DFT results

formula & space group & case & functional & remark & result \\
\hline
rhombohedral Nb3Br8 & R-3m & 2D sheet, 2-layer & LDA & - & E_vac − E_VBM 4.8 eV \\
Cs2PbCdBr5Cl & Pmmm & - & PBEsol & - & formation energy per atom -1.4 eV per atom \\
GaAlAs2 & Pmn21 & (100) surface, 12.2 Å film & r2SCAN & - & average nearest-neighbour interatomic distance 2.437 angstrom; vertical distance between the film's topmost and bottommost nuclei 10.49 angstrom; minimum nearest-neighbour distance 2.420 angstrom \\
monoclinic ordered Sn0.5Ge0.5Te0.25Se0.75 & Cm & - & r2SCAN & doubtful & conduction-band effective mass 0.24 m₀ \\